First-principles data

Q: What does Boltzmann equation in the hybrid HSE06, with Cr's mass set to 27 give for manganochromite (manganese chromite) (temperature: 300, grain: 20, mass of: Cr, mass: 27.0)?
A: The average phonon linewidth-to-frequency ratio at 300 K from the HSE06 Boltzmann transport equation with the mass of one element altered is 0.56 %, the relative coherence contribution to the lattice thermal conductivity at 300 K (BTE, HSE06, mass of one element modified) is 2.42 %, the 4ph share of the total scattering rate of heat-carrying phonons at 300 K (HSE06 phonon BTE, mass substitution on one element) is 3.3 % and the κL-weighted median phonon MFP at 300 K (HSE06 BTE, one element's atomic mass modified) is 120.3 nm.

Task: estimate the Boltzmann equation in the hybrid HSE06, with Pd's mass set to 63.5 result for orthorhombic CuPdO2 [Pmna] (temperature: 300, mass of: Pd, mass: 63.5).
Answer: average phonon linewidth-to-frequency ratio at 300 K from the HSE06 Boltzmann transport equation with the mass of one element altered 0.55 %, relative coherence contribution to the lattice thermal conductivity at 300 K (BTE, HSE06, mass of one element modified) 0.25 %, 4ph share of the total scattering rate of heat-carrying phonons at 300 K (HSE06 phonon BTE, mass substitution on one element) 7.3 % and κL-weighted median phonon MFP at 300 K (HSE06 BTE, one element's atomic mass modified) 179.2 nm